DFT results

DFT-PBEsol gives HfO2 (space group Pca21) (+1.6% uniaxial strain along [010], other dimensions held) a CBM effective mass of 1.79 m_0.

DFT-PBEsol gives Y6ScAlN8 (space group P2/m) (+0.5% uniaxial strain along [100]) an a of 5.844 Å, a b of 3.335 Å, a c lattice constant of 11.02 Å, a mass per unit volume of 5.628 g/cm³, a mean nearest-neighbor separation of 2.337 Å and a shortest Sc–neighbor distance in the first coordination shell of 2.276 Å.

DFT-PBEsol predicts that rhombohedral yttrium monoaluminate (space group R32) has a Hill-averaged shear modulus G_H of 78.44 GPa, a polycrystalline Young's modulus (Hill) of 205.8 GPa, a second-order elastic constant C11 of 323.7 GPa, a second-order elastic constant C12 of 154.6 GPa and a second-order elastic constant C13 of 122.7 GPa.

PET-OMAD-S (machine-learned potential) predicts that trigonal Hg₃SeTe₂ (space group P3m1) has a V/N of 32.7 Å³/atom.

DFT-PBE predicts that rhombohedral Au-In compound AuIn₂ (space group R3m) has an E_f of -0.10 eV atom⁻¹. Experiment gives AuIn2 (Fm-3m) a formation enthalpy of -18 kcal/mol (298.15 K).

WC gives a free-standing 2D crystal of indium(II) selenide a minimum optical phonon frequency ω_min at the Γ point (imaginary modes negative) of 34.65 cm-1.

DFT-PBE gives cubic zirconium orthosilicate (space group F4̄3m) a mass per unit volume of 2.135 g/cm³, a mean nearest-neighbor separation of 1.689 Å, an a of 8.293 Å and a mean distance d_avg of the 4 nearest atoms from the Zr site of 1.956 Å. Experimentally, ZrSiO4 (phase not stated) has a density of 4.68 g/cm³.

DFT-r2SCAN gives orthorhombic tantalum niobium oxide (TaNbO₄) (space group Pmmm) (+2.4% [010] uniaxial strain, lateral dimensions fixed) (remark: doubtful) an elastic strain energy of 11.05 meV per atom.

DFT-PBEsol gives tetragonal Fe-Co-Pt compound Fe₄Co₃Pt (space group P4/mmm) an E_f of -0.05 eV atom⁻¹.

revPBE predicts that rhombohedral Ni₄GeSi₃ (space group R3) (remark: doubtful: it includes the strain energy of another functional's geometry) has an E_f of -0.29 eV atom⁻¹.

MACE-MPA-0 (machine-learned potential) predicts that tetragonal La-Mn-Ga compound LaMnGa₂ (space group P4/mmm) has an E_f of -0.28 eV atom⁻¹.

DFT-PBEsol gives tetragonal barium hafnium zirconium oxide (Ba₃HfZr₂O₉) (space group P4/mmm) an E_f of -3.40 eV atom⁻¹.

DFT-PBE predicts that W2Co2CS (space group Pmn21) (+1% uniaxial strain along [010]) has an average DOS within approximately ±0.4 eV of the Fermi level of 0.619 states/eV per atom, an elastic strain energy of -0.082 meV per atom and a longitudinal stress in uniaxial tension (+) or compression (−) of 0.198 GPa.

Stillinger-Weber (force field) gives monoclinic Zn₂Hg₂SeTe₃ (space group Pm) (+2% equibiaxial strain in (001)) a V/N of 30.1 Å³/atom.

GFN1-xTB (tight binding) gives a sheet of Mo2S3Se (-1% biaxial strain in its plane) a computed electronic band gap of 1.43 eV.

SevenNet-0 (machine-learned potential) gives a free-standing 2D crystal of manganese iron telluride (MnFeTe₂) (uniaxial ΔL/L_0 = +1% along the in-plane direction orthogonal to a shortest lattice vector) an elastic strain energy of 0.443 meV per atom and a uniaxial stress (tension positive) of 0.405 N/m.

DFT-PBEsol gives rocksalt scandium mononitride (space group Fm3̄m) (+1.5% equibiaxial strain in (001)) an elastic strain energy of 6.845 meV per atom and a mean biaxial stress (tension positive) of 6.544 GPa.

DFT-PBEsol gives LiAg2Cd (space group Fm-3m) (remark: without LO-TO splitting) an ω_max(Γ) of 311 cm-1.

DFT-r2SCAN predicts that rhombohedral gallium(III) phosphide (space group R3̄m) (under biaxial strain of +1% in the (112̄0) plane, other dimensions fixed) has an elastic strain energy of 2.595 meV per atom and a mean biaxial stress (tension positive) of 1.996 GPa.

HSE06@PBE gives monoclinic AlGa₃InY₃N₈ (space group Pm) (+1% strain applied along the [001] axis) a computed minimum direct energy gap of 2.659 eV.

DFT-r2SCAN gives tetragonal thallium lead chromium oxide (Tl₂Pb₂CrO₆) (space group I4/mmm) an average DOS within approximately ±0.4 eV of the Fermi level of 0.379 states/eV per atom, a near-E_F spin polarization of 36.17 % and a maximum local spin moment of 1.474 μ_B.

DFT-r2SCAN predicts that YSi2NbO8 (space group I-4m2) has a computed minimum direct energy gap of 3.263 eV.

DFT-PBE predicts that monoclinic Pt₃CoGeSi₃ (space group Pm) (-0.75% strain applied along the [100] axis) has an average DOS within approximately ±0.2 eV of the Fermi level of 0.306 states/eV per atom, an elastic strain energy of 0.464 meV per atom and a longitudinal stress in uniaxial tension (+) or compression (−) of -1.401 GPa.

DFT-PBE predicts that tetragonal strontium titanium tantalum oxide (Sr₂TiTaO₆) (space group P4/mmm) (-1.5% strain applied along the [100] axis) has a V/N of 12.8 Å³/atom.